Simulation summary

1. a W vacancy near the interface of amorphous HfO2 on monolayer WSe2, 3.2 Å into the monolayer WSe2 from interface 2, at a site bonded to 6 Se: TASK (remark: one site in one model; the carrier is trapped on other atoms nearby; the same calculation in HSE06 missed its lab check) trap level E_t(0/-1) measured from E_V of the WSe2 monolayer 0.27 eV